First-principles data

PET-MAD-S 1.6 (machine-learned potential) predicts that Cd3S2Se (space group C2/m, #12) (ε_biax = -2.4% in the (001) plane) has an elastic strain energy of 10.17 meV per atom and a mean in-plane stress σ∥ (positive = tensile) of -3.257 GPa.

PBE gives Heusler InPd2Mg (remark: without LO-TO splitting) a highest optical phonon frequency at Γ of 235 cm^-1.